formula  symmetry  system  method  remark  result
Co8Rh  No. 139  -  r²SCAN  -  magnetic moment 1.77 Bohr magnetons per atom
Sc4RhCo2Zn  R-3m  Ir substituting for Rh, 1 in 4  GGA-PBEsol  -  energy of substitution -0.16 eV
Zn4Sr2GeSi3  No. 115  neutral O in an interstitial position, 30 atoms/cell  GGA-PBEsol  -  density of states within about 0.4 eV of the Fermi energy 0.201 states/eV per atom
SnPb2STe2  No. 156  Br dopant on a Te site (next to 6 Pb), 1-in-8 replacement  HSE  doubtful  net spin magnetic moment per cell 0.500 Bohr magnetons; largest atomic spin magnetic moment 0.024 Bohr magnetons
PdMoV2(110)  No. 123  film thickness 6.5 Å  HSE  doubtful: it includes the strain energy of another functional's geometry  E_surf 2.29 J/m^2
TiW3Ta2C6  No. 99  -  BEEF-vdW  -  density of states within about 0.4 eV of the Fermi energy 0.406 states/eV per atom
La3Bi2S  P-3m1  P substituting for S, 1 in 4  r²SCAN  -  density of states within about 0.4 eV of the Fermi energy 0.321 states/eV per atom
Sn2Ga3RhY3  No. 189  -  PET-MAD-S 1.6 (machine-learned potential)  -  lowest optical-branch frequency at the BZ center (negative for an imaginary mode) 86.48 cm⁻¹
CoIr3Si2  No. 26  -  r²SCAN  -  density of states within about 0.4 eV of the Fermi energy 0.510 states/eV per atom; spin polarization near the Fermi level -3.25 %; largest atomic spin magnetic moment 1.532 Bohr magnetons
SrPd4Si2  P42/mnm  (001) surface, 3.8 Å film  r²SCAN  -  E_vac − EF 3.63 eV
Ir3RuSi2  No. 26  -  r²SCAN+SOC  doubtful: it includes the strain energy of another functional's geometry  E_f -0.48 eV/atom
CdZn2S3  Imm2  neutral S vacancy (next to 1 Cd and 3 Zn), 30-atom cell, from the pure elements  PET-OMat-S (machine-learned potential)  -  formation energy 3.15 eV
Mo3N2  R-3m  -  HSE  doubtful: it includes the strain energy of another functional's geometry  E_f -0.32 eV/atom
W11NbTa4  No. 115  neutral W vacancy (site 1 of 7), 32 atoms/cell  SG4  -  density of states within about 0.4 eV of the Fermi energy 0.595 states/eV per atom
Ni5CoFeHf2  No. 2  -  MACE-MPA-0 (machine-learned potential)  -  K0 174 GPa
CdPb2S2Se  No. 1  P dopant on a Se site, 1-in-5 replacement  GGA-PBEsol  -  theoretical E_LUMO − E_HOMO 0.000 eV; theoretical largest gap near EF 0.278 eV